Computed values

crystal	space group	case	functional	total magnetic moment per atom [μB per atom]
orthorhombic Al5 Mn3	#65	+0.75% biaxial strain in the (001) plane	DFT (PBEsol)	0.00